DFT results

GGA-PBEsol predicts that wurtzite GaN ((0001) film at +2% biaxial strain) (remark: the same calculation in r2SCAN+rVV10 missed its lab check) has an ε∞ perpendicular to c of 6.06 and an ion-clamped dielectric constant parallel to c of 6.09.
transition-state theory on rev-vdW-DF2//r2SCAN+rVV10 predicts that the etch step (*O)2SiCl2 + Cl2(g) → (*O)SiCl3 + *OCl (Cl2 breaking the Si-O back bond) on α-quartz SiO2(0001) with 9.7 geminal silanols per nm² (1.44 nm² cell) (remark: r2SCAN+rVV10 missed its lab check on barriers; a lower path may exist) has a log₁₀[r(1 Torr, 25 °C)/s⁻¹] for reaction from the gas phase (r per free site) of -35.6, a log₁₀[r(1 Torr, 250 °C)/s⁻¹] for reaction from the gas phase (r per free site) of -19.6, a log₁₀[r(1 Torr, 600 °C)/s⁻¹] for reaction from the gas phase (r per free site) of -10.9, a log₁₀ of the surface reaction rate constant k (s⁻¹) from the adsorbed state at 25 °C of -29.7, a log₁₀ of the surface reaction rate constant k (s⁻¹) from the adsorbed state at 250 °C of -12.2 and a log₁₀ of the surface reaction rate constant k (s⁻¹) from the adsorbed state at 600 °C of -2.8.
PBEsol ΔSCF on r2SCAN geometries gives an O atom (bonded to 3 Zr at 2.08 to 2.24 Å and 1 La at 2.34 Å; bonded to the added La; 4.6 Å into the monoclinic ZrO2(010) from the electrode's outer plane) at La on Zr's site (2.8 Å into the monoclinic ZrO2(010) from the electrode's outer plane) in a stack of monoclinic ZrO2(010) between TiN(001) electrodes with 5.5 more O per nm² (remark: atoms' shifts narrowly missed their lab check; one small model of the interface; includes a wider rearrangement of the stack; the shift's zero is unsure by a few tenths of an eV) an O 1s core-level shift relative to the mean binding energy 3 to 5.5 Å from the metal in defect-free monoclinic ZrO₂(010) of 0.03 eV, an initial-state component of the O 1s CLS vs. the mean line in pristine m-ZrO₂(010) at 3–5.5 Å from the metal of -0.06 eV and a core-hole screening contribution to the O 1s BE shift, referenced to the average over sites 3–5.5 Å from the metal in defect-free m-ZrO₂(010) of 0.09 eV.
ωB97M-V without VV10//ωB97X-D3(BJ) predicts that gaseous ScCl2(SH) (name: dichloro(sulfanyl)scandium) has a μ_tot of 0.60 D.
B3LYP-D4/C-PCM gives the fifth transition state in the aqueous cleavage of the Si-O bond of SiF3-OB(OH)3⁻ (a cluster model of borosilicate glass) by HF with H3O⁺ (3 further explicit waters, etchant at 1 mol/L, its parts already together, associative path; at this point: Si-O breaks) a Si–O_LG distance (LG: leaving group) of 2.825 Å and an imaginary frequency magnitude of 93 1/cm.
rev-vdW-DF2 predicts that scission of NiI₂* into NiI* and I* on the (100) face of the δ phase of Ni₂Si terminated by Ni (axes b < a < c) (remark: this method missed its lab check; no saddle, as the path falls straight to the products; the top lies below the separated reactants or products) has an energy barrier of the proposed pathway from the adsorbed reactant of -0.10 eV.
RPBE + Boltzmann transport with electron-phonon scattering gives LiRuIn₂ [Fm3̄m, No. 225] (remark: the same calculation in r2SCAN missed its lab check) a resistivity due to electron-phonon scattering at 295 K of 11.9 μΩ-cm and a λ_mfp at 295 K, from ρλ/ρe-ph of 8.66 nm.
HSE predicts that V_O defect in amorphous In-Ga-Zn oxide, In/Ga/Zn = 4/2/3 (structure 3, 168 atoms per cell, EF = EC, μ = ½E(O₂)) (remark: a learned potential made the glass; not checked against measurements; corrected for the glass's own relaxation) has a min. E_f over sites (charge state +2) of 1.64 eV.
r2SCAN-D4//PBE0-D3(BJ) predicts that the gas-phase reaction WF3Cl3 → WF3Cl2 + Cl has a bond dissociation energy at 298 K (as an enthalpy) of 294.8 kJ/mol.
rev-vdW-DF2//r2SCAN+rVV10 gives the reaction BuPO3H2 → O2P(OH)Bu* + H* (by O-H scission, with the H going to the surface's N; BuPO3H2 = butylphosphonic acid) on bare cubic TaN(100), distorted (A = 1.54 nm² per cell) (remark: not checked against measurements; a structure isn't fully relaxed; its electronic state is in doubt; the ideal slab's distortion is peculiar to this cell) an energy of the adsorbed products relative to the separated reactants of -3.06 eV.
r²SCAN predicts that interstitial Mg (Mgᵢ) diffusion in tetragonal GeO₂ (path: the lowest for long-range travel along one line, charge +2) (remark: not checked against measurements) has an activation energy for migration of 0.40 eV, a pressure derivative of the migration barrier, dE_m/dP of 1.4 Å^3, a dE_m/dε for in-plane biaxial strain, (001) plane (ε > 0 in tension) of -47 meV/% and a strain derivative of the migration barrier for uniaxial stress along [100] (tensile strain positive) of -12 meV/%.
HSE predicts that wurtzite-phase ZnO in which selenium occupies 4.17% of the anion positions (Zn₄₈O₄₆Se₂ periodic cell, no epitaxial constraint, relaxed lattice) (remark: not checked against measurements) has a √(C33^D/ρ) of 6.37 km s⁻¹.
CCSD(T)//ωB97X-D3(BJ) predicts that the gas-phase dissociative ionization e⁻ + ZrF(NMe2) → Zr(NMe2)⁺ (rearranged) + F + 2 e⁻ (remark: not checked against measurements; a ground state's spin is unsure) has a 0 K thermochemical limit for the reaction of 12.42 eV.
BEEF-vdW on rescaled rev-vdW-DF2 geometries gives the Si-terminated IrSi(011) slab with C substituted at one Si site 1.5 Å below the surface (b < a < c setting) (remark: the same calculation in rev-vdW-DF2 missed its lab check on pure metals) a formation energy of substitutional C at the Si site with respect to CH₄(g) − 2 H₂(g) and Si(s) of 4.75 eV and a segregation energy ΔE_seg referenced to a like site 4.5 Å beneath the surface (negative values favour this site) of -0.36 eV.
HSE predicts that Br adatom on a freestanding h-BN monolayer (remark: the conduction band edge is a weakly bound state; such values missed their lab check) has a (1+/0) donor level below the conduction band of 6.03 eV and a (0/1−) acceptor level below the conduction band of 3.09 eV.
r²SCAN gives interstitial O (Oᵢ) diffusion in Rh [Fm3̄m, No. 225] (path: the lowest for long-range travel) (remark: the same calculation in PBEsol missed its lab check) a pressure derivative of the migration barrier, dE_m/dP of 0.7 Å^3, a minimum ∂Em/∂ε_biax over orientations, (111) plane, tensile strain positive of -130 meV/%, a rate of change of the diffusion barrier with equibiaxial tensile strain in the (111) plane, highest value over orientations of 20 meV/% and a strain derivative of the migration barrier for uniaxial stress along [100] (tensile strain positive) of -5 meV/%.